Simulation summary

According to PBE, Ni₂Ru₂GeSi₃ (space group Pm) has a mean nearest-neighbour (NN) distance of nickel for a coordination number of 6 of 2.406 Å.